- substitutional Ga on the In site near the amorphous Al2O3/bixbyite In2O3(001) interface, depth into In2O3 (bixbyite) from interface 1: 3.7 Å: HISS (remark: one site in one model; shallow levels aren't counted) stable net charge for EF anywhere between Ev and Ec of bixbyite In2O3 0.00 e